First-principles data

tetragonal BiGa2Co4Nb4Sb (space group I-4, tetragonal) was studied in LDA (remark: doubtful: it includes the strain energy of another functional's geometry), where its enthalpy of mixing ΔH_mix from the I-42d end members Nb2Co2GaSb and Nb2Co2GaBi equals 1.754 meV/atom.